Computed values

HISS+SOC run on HgGa₄P₄Se(112̄0) surface (R3m), 3.9 Å thick layer finished: electron affinity χ = 3.81 eV